[r2SCAN+rVV10] a-TaTeOx (Ta:Te = 45:55) (remark: a learned potential made the glass; this method failed its lab check; its conductivities tend to be low): Allen-Feldman thermal conductivity at 300 K = 0.546 W/(m K), thermal diffusivity at 300 K = 0.267 mm²/s